Calculated properties

When Sr5Mg3Ge4 (P-43m) is calculated with PET-OMAD-S (machine-learned potential), the modulus of rigidity (Hill average) is 11.54 GPa, the polycrystalline Young's modulus (Hill) is 30.99 GPa, the max. Γ phonon freq. (computed cell) is 195.6 1/cm, the energy relative to the composition-weighted average of Mg2Ge and Sr2Ge in their Fm-3m forms is 20.81 meV per atom, the VRH Poisson's ratio is 0.343 and the polycrystalline longitudinal sound velocity is 3.636 km s⁻¹. When AgCd2GaO4 (Pmn21) is calculated with PBEsol, the modulus of rigidity (Hill average) is 16.59 GPa, the polycrystalline Young's modulus (Hill) is 47.15 GPa, the VRH Poisson's ratio is 0.421, the polycrystalline longitudinal sound velocity is 4.298 km s⁻¹, the vt (polycrystal) is 1.589 km s⁻¹ and the Debye temperature from elastic constants is 219.1 K. We ran PBEsol on BaSbAsO6 (P312) and found that its modulus of rigidity (Hill average) is 47.56 GPa, its polycrystalline Young's modulus (Hill) is 123.8 GPa, its C11 is 222.9 GPa, its C12 is 99.79 GPa and its C13 is 53.65 GPa. We ran PET-MAD-S 1.6 (machine-learned potential) on SrZn2GaGe (Imm2) and found that its modulus of rigidity (Hill average) is 38.99 GPa, its polycrystalline Young's modulus (Hill) is 95.06 GPa, its VRH Poisson's ratio is 0.219, its polycrystalline longitudinal sound velocity is 4.259 km s⁻¹, its vt (polycrystal) is 2.555 km s⁻¹ and its Debye temperature from elastic constants is 309.7 K. When B2AsSb (R3m) is calculated with PBEsol, the modulus of rigidity (Hill average) is 100.1 GPa, the polycrystalline Young's modulus (Hill) is 234.6 GPa, the C11 is 259.8 GPa, the C12 is 51.87 GPa and the C13 is 40.62 GPa. We ran PET-OMAD-S (machine-learned potential) on Na2AlGaS4 (I-4) and found that its modulus of rigidity (Hill average) is 13.55 GPa, its polycrystalline Young's modulus (Hill) is 35.95 GPa, its C11 is 77.35 GPa, its C12 is 28.35 GPa, its C13 is 29.66 GPa and its C33 is 29.17 GPa. When Zr4PtZn (Cmmm) is calculated with PET-OMAD-S (machine-learned potential), the modulus of rigidity (Hill average) is 35.96 GPa, the polycrystalline Young's modulus (Hill) is 97.90 GPa, the VRH Poisson's ratio is 0.361, the polycrystalline longitudinal sound velocity is 4.324 km s⁻¹, the vt (polycrystal) is 2.016 km s⁻¹ and the Debye temperature from elastic constants is 250.8 K. We ran PBEsol on RbAu3Si (R3m) and found that its modulus of rigidity (Hill average) is 19.54 GPa, its polycrystalline Young's modulus (Hill) is 53.57 GPa, its C11 is 124.5 GPa, its C12 is 72.72 GPa, its C13 is 49.78 GPa and its C33 is 70.33 GPa.